Computed values

HSE12s run on CdSnSCl2 (Cmcm, No. 63), nanosheet, 1-layer (remark: doubtful) finished: electron effective mass = 2.33 m_e
SOGGA run on CaCuAuSiSe4 (C2, No. 5) (remark: doubtful: the gap is so narrow that the bands may be inverted) finished: electron effective mass = 0.24 m_e
HSE06 hybrid DFT run on Ba3AsPO2Se6 (P3m1, No. 156) finished: electron effective mass = 0.36 m_e
rVV10 run on ZrSSe (P2/m, No. 10), nanosheet, 3 monolayers finished: electron effective mass = 0.40 m_e
DFT (PBEsol) run on Na2CdBr3Cl (Amm2) finished: electron effective mass = 0.38 m_e
DFT-LDA run on scandium hafnium tantalum oxide (ScHfTaO6) (P42nm, No. 102) (remark: doubtful) finished: electron effective mass = 1.36 m_e
rev-vdW-DF2 run on barium silver bismuth sulfide (BaAgBiS3) (P21/m, No. 11) finished: electron effective mass = 0.37 m_e
DFT (PBEsol) run on ordered PtI0.5BrCl1.5 (Cc, No. 9) finished: electron effective mass = 0.55 m_e
HSE06 hybrid DFT run on KRbSn2SO2 (C2/m, No. 12) finished: electron effective mass = 0.18 m_e
SCAN+rVV10 run on ordered Mg0.5Hg0.5Te (Pmn21, No. 31) finished: electron effective mass = 0.08 m_e
DFT (PBEsol) run on intermetallic Ti3Ni2Pt2Bi4 (C2, No. 5) finished: electron effective mass = 0.42 m_e
r2SCAN+D3(BJ) run on ScBi2SbSe6 (Cm, No. 8) finished: electron effective mass = 0.29 m_e
DFT-LDA run on Sc3NO3 (P21/m, No. 11) (remark: doubtful) finished: electron effective mass = 0.42 m_e
DFT-LDA run on HfTeSe4 (C2/m, No. 12), nanosheet, 2 monolayers (remark: doubtful) finished: electron effective mass = 0.14 m_e
TASK run on CdAt2 (R-3m), sheet, 1 layer finished: electron effective mass = 0.46 m_e
DFT-LDA run on Sb2SeTe2 (C2/m), sheet, 1 layer finished: electron effective mass = 0.10 m_e